Computed values

Crystal & Functional & Result \\
\hline
ZrSe$_{2}$/PtTeSe vdW heterojunction & r2SCAN+rVV10 & binding energy 14.6 meV/Å²; spacing 3.36 Å; interface dipole 0.0291 eV \\
ZnGeO$_{3}$ (0001) (R-3)/WSe$_{2}$ (0001) (P6$_{3}$/mmc) heterointerface & r2SCAN+rVV10 with HSE06 band edges & valence offset (film less substrate) -2.29 eV; conduction offset (film less substrate) 0.754 eV \\